Relaxed structures from a DFT study of interstitial Cu at the In core of the perfect 60° dislocation in InP (F-43m)

They can include metastable forms and reference structures, such as a clean host or a free molecule. Learned potentials proposed many of the starting structures, and made any amorphous part.

The defect in the dipole's cell (CuIn288P288, charge +1), relaxed in r2SCAN:
577
Lattice="19.6787 -20.5315 -0.9592 23.5939 20.5315 0.4259 0 0 16.707" pbc="T T T"
P 23.924 -3.85 -0.067
In 19.045 -2.974 -0.071
In 26.328 -2.987 -0.073
P 16.708 -3.882 0.038
P 21.703 -7.259 0.122
P 29.085 -7.196 0.13
In 24.103 -6.411 0.084
P 31.581 -3.571 0.091
P 21.518 -17.534 0.213
In 23.976 -16.661 0.205
P 24.137 -14.093 0.224
In 26.581 -13.265 0.227
P 26.639 -10.675 0.19
In 21.772 -9.819 0.199
In 29.071 -9.814 0.21
In 16.904 -6.419 0.209
In 31.506 -6.227 0.172
P 11.419 -0.63 0.238
In 16.813 -16.677 0.274
P 16.95 -14.125 0.34
In 19.345 -13.241 0.265
P 19.375 -10.686 0.262
In 14.623 -9.845 0.401
P 14.549 -7.317 0.412
In 34.218 -2.88 0.417
P 12.244 -10.71 0.538
In 12.06 -3.083 0.457
In 9.827 -6.614 0.645
P 42.143 -0.465 0.588
In 37.482 0.444 0.62
P 35.005 -0.408 0.701
P 7.412 -7.33 0.77
P 9.802 -4.127 0.804
P 38.005 2.962 0.774
In 5.359 -2.935 0.933
In 33.451 4.07 0.944
In 35.859 7.308 0.893
P 33.442 6.574 1.005
P 6.039 -0.449 1.143
In 1.323 0.466 1.109
P 31.094 3.18 1.069
In 31.018 10.687 1.11
In 8.57 0.381 1.163
P 9.213 2.896 1.193
In 28.662 7.355 1.176
P 14.213 9.817 1.248
P 28.62 9.877 1.21
In 11.793 3.597 1.275
In 26.444 3.885 1.35
P 11.774 6.247 1.252
P 26.312 6.426 1.302
In 14.187 7.197 1.315
P 21.488 9.811 1.343
In 16.648 10.669 1.325
In 23.887 10.691 1.308
P 23.954 13.247 1.349
P 16.73 13.256 1.329
In 26.349 14.15 1.3
P 16.855 2.955 1.44
P 19.115 6.389 1.38
In 21.52 7.249 1.368
In 19.18 14.093 1.369
P 19.408 16.655 1.438
P 26.547 16.698 1.397
In 21.869 17.548 1.441
P 14.921 -0.557 1.464
P 24.106 2.962 1.464
In 19.261 3.823 1.468
In 17.259 0.403 1.627
P 22.155 -0.463 1.716
P 29.321 -0.416 1.71
In 24.514 0.431 1.7
P 20.274 -3.852 2.038
In 22.65 -2.988 1.993
In 31.428 0.858 2.023
P 27.65 -3.818 2.066
In 15.498 -3.005 2.108
In 30.07 -2.905 2.069
P 25.354 -7.254 2.185
In 20.482 -6.402 2.205
In 27.766 -6.397 2.183
In 20.359 -16.66 2.307
P 20.522 -14.102 2.347
In 22.938 -13.238 2.313
P 22.983 -10.671 2.289
P 30.274 -10.735 2.31
In 25.401 -9.829 2.267
P 18.107 -7.277 2.297
P 32.756 -7.184 2.259
P 17.939 -17.568 2.353
In 15.807 -13.232 2.439
In 18.187 -9.823 2.355
P 15.806 -10.695 2.477
In 13.361 -6.478 2.513
In 35.225 -6.383 2.457
P 13.22 -3.958 2.523
P 35.404 -3.807 2.509
In 11.05 -9.905 2.643
In 37.93 -2.986 2.571
P 11.015 -7.399 2.715
P 38.572 -0.481 2.701
In 41.027 0.436 2.682
In 34.053 0.691 2.828
In 6.287 -6.44 2.876
In 8.775 -3.175 2.92
In 36.954 3.928 2.874
P 6.374 -3.907 3.003
P 34.56 3.169 3.011
P 37.014 6.452 2.966
In 32.261 7.38 3.109
P 2.448 -0.429 3.193
In 4.918 0.461 3.227
In 29.92 4.053 3.167
P 32.22 9.89 3.182
P 9.525 -0.732 3.283
P 5.479 2.991 3.251
In 7.989 3.79 3.276
P 8.102 6.377 3.28
P 29.871 6.558 3.251
In 10.566 7.171 3.326
In 13.002 10.717 3.316
In 27.447 10.727 3.311
In 13.557 0.254 3.428
P 13.137 2.839 3.386
P 27.644 3.024 3.446
P 15.451 6.372 3.424
In 25.114 7.282 3.395
P 17.863 9.81 3.419
P 25.069 9.83 3.39
In 20.286 10.664 3.432
P 27.483 13.263 3.376
In 22.786 14.112 3.444
In 15.551 3.78 3.498
In 22.892 3.842 3.54
P 22.736 6.396 3.459
In 17.875 7.231 3.459
P 20.367 13.23 3.454
P 23.015 16.668 3.52
In 25.437 17.589 3.496
P 20.514 2.967 3.575
In 28.055 0.517 3.738
P 18.539 -0.458 3.758
P 25.749 -0.466 3.827
In 20.909 0.425 3.77
P 23.913 -3.852 4.109
In 19.045 -2.974 4.107
In 26.308 -2.982 4.108
P 16.708 -3.882 4.216
P 21.706 -7.259 4.301
P 29.042 -7.222 4.296
In 24.107 -6.412 4.266
In 31.456 -6.334 4.253
P 31.611 -3.59 4.321
P 21.518 -17.534 4.39
In 23.975 -16.663 4.382
P 24.133 -14.095 4.401
In 26.577 -13.272 4.404
In 19.346 -13.241 4.442
P 19.376 -10.685 4.44
P 26.626 -10.684 4.366
In 21.773 -9.819 4.377
In 29.056 -9.839 4.379
In 16.905 -6.419 4.385
P 11.42 -0.629 4.414
In 16.815 -16.675 4.45
P 16.951 -14.123 4.517
In 14.624 -9.844 4.577
P 14.55 -7.317 4.588
In 12.061 -3.083 4.634
In 34.265 -2.87 4.6
P 12.245 -10.708 4.715
In 9.827 -6.614 4.822
P 42.145 -0.464 4.764
In 37.492 0.449 4.797
P 7.412 -7.33 4.947
P 35.013 -0.396 4.878
P 9.802 -4.127 4.98
P 38.007 2.966 4.95
In 5.358 -2.934 5.111
In 33.454 4.078 5.12
In 35.862 7.311 5.07
P 31.095 3.195 5.246
P 33.444 6.58 5.182
P 6.04 -0.449 5.32
In 8.571 0.382 5.34
In 1.325 0.466 5.285
In 31.018 10.687 5.287
P 9.213 2.897 5.37
P 11.774 6.252 5.429
In 28.662 7.355 5.354
P 14.21 9.835 5.43
P 28.621 9.877 5.387
In 11.794 3.598 5.452
In 26.444 3.884 5.533
P 26.313 6.426 5.481
In 14.187 7.203 5.497
In 21.52 7.25 5.545
P 21.488 9.811 5.519
In 16.654 10.67 5.504
In 23.887 10.692 5.485
P 23.954 13.248 5.525
P 16.735 13.256 5.507
In 19.188 14.095 5.547
In 26.349 14.151 5.477
P 14.921 -0.557 5.641
P 16.855 2.956 5.616
P 24.105 2.963 5.642
In 19.261 3.823 5.645
P 19.116 6.389 5.556
P 19.417 16.656 5.613
P 26.546 16.699 5.574
In 21.877 17.548 5.617
In 17.259 0.403 5.804
P 22.156 -0.463 5.894
P 29.312 -0.353 5.881
In 24.515 0.433 5.883
P 20.273 -3.851 6.216
P 27.636 -3.807 6.236
In 22.649 -2.988 6.175
In 31.442 0.879 6.203
In 15.498 -3.006 6.286
In 30.008 -2.806 6.257
In 25.405 -9.825 6.449
P 25.371 -7.247 6.367
In 20.482 -6.402 6.383
In 27.788 -6.384 6.382
Cu 31.998 -4.79 6.407
P 17.941 -17.565 6.53
In 20.361 -16.658 6.484
P 20.523 -14.101 6.525
In 22.939 -13.235 6.491
P 22.986 -10.668 6.467
P 30.258 -10.726 6.492
In 18.188 -9.822 6.532
P 18.106 -7.276 6.474
P 32.734 -7.101 6.483
In 15.808 -13.231 6.617
In 35.248 -6.377 6.639
P 15.806 -10.694 6.654
In 13.361 -6.477 6.69
P 13.22 -3.958 6.7
P 35.432 -3.8 6.698
In 11.051 -9.905 6.82
In 37.954 -2.98 6.752
P 11.015 -7.399 6.892
P 38.579 -0.474 6.88
In 41.033 0.439 6.86
In 34.065 0.695 7.009
In 6.287 -6.441 7.053
In 8.774 -3.175 7.097
In 36.956 3.93 7.052
P 37.015 6.453 7.143
P 6.373 -3.907 7.18
P 34.562 3.174 7.187
In 29.918 4.055 7.348
In 32.261 7.38 7.287
P 2.449 -0.428 7.371
In 4.919 0.461 7.404
P 5.48 2.992 7.428
P 29.87 6.56 7.43
P 32.22 9.89 7.359
P 9.524 -0.732 7.46
In 7.99 3.79 7.454
P 8.102 6.379 7.458
In 10.567 7.17 7.506
In 12.986 10.704 7.504
In 27.447 10.727 7.488
In 13.557 0.254 7.605
P 13.137 2.839 7.563
P 27.645 3.022 7.629
P 15.452 6.371 7.599
P 22.736 6.396 7.636
In 17.876 7.23 7.636
In 25.114 7.282 7.573
P 17.866 9.809 7.596
P 25.069 9.831 7.567
In 20.288 10.665 7.609
P 20.37 13.23 7.633
P 27.482 13.263 7.553
In 22.789 14.113 7.622
In 15.551 3.779 7.673
In 22.892 3.842 7.72
P 23.016 16.669 7.7
In 25.438 17.589 7.674
P 20.515 2.968 7.752
P 18.54 -0.458 7.936
In 20.909 0.425 7.948
P 25.753 -0.467 8.007
In 28.061 0.516 7.951
P 23.917 -3.851 8.289
In 19.046 -2.974 8.285
In 26.315 -2.982 8.297
In 24.108 -6.411 8.443
P 16.708 -3.882 8.393
P 31.621 -3.558 8.397
P 26.63 -10.68 8.546
P 21.707 -7.258 8.477
P 29.058 -7.212 8.499
P 21.518 -17.533 8.567
In 16.816 -16.674 8.628
In 23.976 -16.662 8.559
P 24.135 -14.094 8.579
In 26.579 -13.269 8.583
In 19.346 -13.24 8.619
P 19.377 -10.685 8.617
In 21.773 -9.819 8.555
In 29.06 -9.831 8.58
In 16.905 -6.419 8.562
P 11.419 -0.629 8.592
P 16.951 -14.123 8.695
In 31.477 -6.324 8.65
In 14.623 -9.845 8.754
P 14.55 -7.317 8.765
In 12.06 -3.083 8.81
In 34.264 -2.864 8.78
P 12.244 -10.709 8.892
P 42.146 -0.464 8.943
In 9.826 -6.614 8.998
In 37.494 0.451 8.977
P 7.412 -7.33 9.123
P 35.017 -0.392 9.059
P 38.008 2.968 9.128
P 9.802 -4.127 9.157
In 35.86 7.308 9.247
In 5.358 -2.934 9.288
In 33.45 4.071 9.299
P 31.094 3.179 9.421
P 33.442 6.574 9.359
P 6.04 -0.448 9.497
In 8.57 0.382 9.518
In 1.326 0.466 9.463
P 9.213 2.897 9.547
In 28.662 7.356 9.532
In 31.018 10.688 9.464
In 11.793 3.598 9.629
P 11.773 6.251 9.607
P 14.209 9.836 9.609
P 28.62 9.878 9.564
In 26.444 3.885 9.712
P 19.116 6.389 9.734
P 26.312 6.426 9.659
In 14.186 7.204 9.669
In 21.52 7.25 9.722
P 21.488 9.812 9.697
In 16.654 10.669 9.678
In 23.887 10.692 9.663
P 23.954 13.248 9.703
P 16.739 13.255 9.69
In 19.191 14.095 9.726
In 26.349 14.151 9.655
P 14.921 -0.557 9.818
P 16.855 2.955 9.793
P 24.106 2.962 9.82
In 19.261 3.823 9.822
P 19.419 16.656 9.799
P 26.546 16.699 9.752
In 21.878 17.549 9.798
In 17.259 0.403 9.981
P 22.157 -0.463 10.072
P 29.334 -0.432 10.051
In 24.517 0.431 10.063
P 20.275 -3.851 10.394
P 27.664 -3.817 10.408
In 22.652 -2.988 10.354
In 31.432 0.855 10.368
P 25.359 -7.252 10.546
In 15.498 -3.006 10.463
In 30.095 -2.914 10.468
P 22.985 -10.67 10.645
In 25.403 -9.828 10.63
P 18.107 -7.276 10.65
In 20.483 -6.401 10.559
In 27.772 -6.393 10.575
P 17.94 -17.567 10.707
In 20.36 -16.659 10.662
P 20.523 -14.102 10.702
In 22.939 -13.236 10.668
P 30.274 -10.733 10.674
In 18.188 -9.822 10.709
P 32.756 -7.18 10.7
In 15.807 -13.231 10.794
P 15.806 -10.695 10.831
In 35.23 -6.382 10.814
In 13.36 -6.478 10.867
P 13.219 -3.958 10.877
P 35.413 -3.807 10.874
In 37.934 -2.985 10.931
In 11.05 -9.906 10.997
In 41.028 0.436 11.038
P 11.014 -7.4 11.069
P 38.574 -0.48 11.059
In 6.287 -6.441 11.23
In 34.053 0.694 11.19
In 36.954 3.928 11.23
In 8.774 -3.175 11.273
P 37.014 6.452 11.32
P 6.373 -3.907 11.357
P 34.56 3.171 11.366
P 2.449 -0.428 11.549
In 29.92 4.048 11.522
In 32.26 7.378 11.463
P 32.219 9.888 11.535
P 9.524 -0.732 11.637
In 4.919 0.461 11.581
P 5.48 2.992 11.605
In 7.989 3.79 11.632
P 8.102 6.378 11.636
P 29.871 6.554 11.605
P 13.137 2.838 11.739
In 10.567 7.172 11.685
P 25.069 9.83 11.745
In 13.003 10.719 11.694
In 27.447 10.727 11.665
P 27.483 13.263 11.73
In 13.556 0.254 11.781
P 27.651 3.004 11.798
In 15.55 3.78 11.848
P 15.45 6.371 11.774
P 22.736 6.396 11.813
In 17.874 7.231 11.813
In 25.114 7.282 11.751
P 17.863 9.809 11.773
In 20.286 10.665 11.786
P 20.369 13.23 11.812
In 22.787 14.113 11.8
P 20.514 2.967 11.929
In 22.892 3.842 11.896
P 23.016 16.668 11.88
In 25.438 17.589 11.852
P 18.54 -0.458 12.112
In 20.909 0.425 12.125
In 28.082 0.493 12.106
P 25.763 -0.472 12.179
P 23.93 -3.849 12.464
In 19.046 -2.975 12.461
In 26.336 -2.988 12.47
In 24.106 -6.41 12.623
P 16.708 -3.882 12.569
P 31.579 -3.571 12.606
P 21.518 -17.533 12.744
In 23.976 -16.66 12.736
P 26.639 -10.675 12.722
In 21.773 -9.819 12.732
In 29.072 -9.814 12.749
P 21.705 -7.258 12.655
P 29.086 -7.195 12.667
In 16.904 -6.419 12.738
In 31.506 -6.225 12.737
In 16.813 -16.677 12.805
P 24.137 -14.092 12.755
In 26.582 -13.264 12.76
In 19.345 -13.241 12.796
P 19.376 -10.685 12.793
P 11.419 -0.63 12.768
P 16.95 -14.124 12.871
In 14.623 -9.845 12.931
P 14.549 -7.317 12.941
In 34.217 -2.881 12.945
In 12.06 -3.083 12.987
P 12.244 -10.709 13.069
P 42.144 -0.465 13.12
In 9.826 -6.615 13.175
P 35.004 -0.408 13.232
In 37.481 0.445 13.153
P 7.411 -7.331 13.3
P 9.802 -4.127 13.333
P 38.005 2.962 13.305
In 35.86 7.309 13.424
In 5.359 -2.934 13.465
In 33.452 4.073 13.477
P 33.443 6.576 13.536
In 1.324 0.466 13.64
P 31.095 3.186 13.6
In 31.018 10.686 13.64
P 6.04 -0.449 13.674
In 8.57 0.381 13.695
P 9.213 2.896 13.724
In 28.662 7.352 13.707
P 28.621 9.875 13.74
In 11.793 3.597 13.806
P 11.774 6.248 13.785
P 26.314 6.42 13.832
P 14.213 9.818 13.791
In 23.886 10.692 13.839
In 26.349 14.151 13.831
In 26.449 3.876 13.881
P 19.115 6.389 13.91
In 14.187 7.198 13.85
In 21.519 7.25 13.899
P 21.487 9.811 13.873
In 16.649 10.668 13.857
P 23.954 13.248 13.88
P 16.732 13.255 13.866
In 19.182 14.093 13.903
P 26.547 16.699 13.929
P 14.92 -0.557 13.994
P 16.854 2.955 13.968
P 24.108 2.959 13.994
In 19.26 3.823 13.998
P 19.411 16.655 13.975
In 21.871 17.548 13.975
P 22.161 -0.463 14.246
P 29.325 -0.417 14.238
In 17.259 0.403 14.156
In 24.522 0.428 14.232
In 22.656 -2.989 14.525
P 20.277 -3.85 14.569
P 27.677 -3.806 14.592
In 15.498 -3.006 14.639
In 30.112 -2.888 14.633
In 31.427 0.863 14.551
P 25.368 -7.248 14.719
In 20.479 -6.401 14.735
In 27.786 -6.384 14.734
In 20.359 -16.66 14.838
In 22.939 -13.235 14.844
P 22.988 -10.669 14.82
P 30.276 -10.73 14.846
In 25.407 -9.824 14.802
P 18.105 -7.277 14.827
P 32.733 -7.166 14.832
P 17.938 -17.568 14.884
P 20.523 -14.102 14.878
In 18.186 -9.823 14.885
In 15.807 -13.232 14.97
P 15.806 -10.695 15.007
In 13.361 -6.478 15.044
In 35.206 -6.387 14.987
P 35.393 -3.808 15.042
P 13.219 -3.958 15.054
In 37.918 -2.988 15.104
In 11.05 -9.906 15.173
P 11.015 -7.4 15.245
P 38.568 -0.483 15.233
In 41.024 0.435 15.213
In 6.287 -6.441 15.407
In 34.05 0.688 15.362
In 36.953 3.927 15.406
P 6.374 -3.908 15.534
In 8.775 -3.176 15.45
P 34.56 3.167 15.542
P 37.014 6.451 15.497
In 32.261 7.379 15.64
P 2.448 -0.429 15.725
In 29.919 4.051 15.7
P 32.219 9.889 15.712
P 9.524 -0.733 15.813
In 4.918 0.461 15.757
P 5.479 2.992 15.782
In 7.989 3.791 15.808
P 8.103 6.378 15.811
P 29.871 6.557 15.782
In 27.447 10.726 15.841
P 13.137 2.837 15.916
In 10.567 7.176 15.859
In 25.114 7.28 15.923
P 17.864 9.809 15.95
P 25.069 9.829 15.92
In 13.001 10.736 15.859
P 27.483 13.262 15.906
In 13.556 0.253 15.958
P 27.648 3.013 15.978
In 15.552 3.776 16.026
P 15.453 6.364 15.952
P 22.736 6.395 15.989
In 17.874 7.23 15.99
In 20.286 10.664 15.963
P 20.368 13.23 15.987
In 22.786 14.112 15.976
In 25.436 17.589 16.028
P 20.514 2.967 16.105
In 22.893 3.841 16.069
P 23.014 16.668 16.054
P 18.539 -0.457 16.288
In 20.909 0.425 16.298
In 28.072 0.503 16.282
P 25.758 -0.47 16.358
